Calculated properties

Within r²SCAN, Sn2Pd5 (Pnma) is found to have a calculated Eg of 0.00 eV.
The (101) surface of Th5Si4 (P41212) was studied in r²SCAN, where its surface formation energy equals 1.23 J m-2.
InAg3Sr4 (Pmm2) was studied in r²SCAN, where its ρ equals 5.00 g/cc, its energy relative to the most stable decomposition products equals 27 meV per atom, its cohesive energy equals 2.60 eV/atom and its DOS at the Fermi level equals 0.69 per eV per atom.
Within r2SCAN+rVV10, molybdenum phosphide (P-6m2) is found to have a formation enthalpy of -0.73 eV/atom.
Experimentally, Sc2Se3 (Fddd) has a band gap of 2.13 eV. scandium(III) selenide (Fddd) was studied in HSE06, where its calculated smallest direct gap equals 1.47 eV and its calculated Eg (with SOC) equals 1.30 eV.
In8Ir(PF6)7F6 (P-1) (no spin) was studied in r²SCAN, where its formation enthalpy equals -2.52 eV/atom.
the GaHf2C (10-10) surface (P63/mmc) was studied in r²SCAN, where its vacuum work function equals 3.78 eV.
Within r²SCAN, IrBa4O6 (R-3c) is found to have a volume of 17.4 Å^3/atom.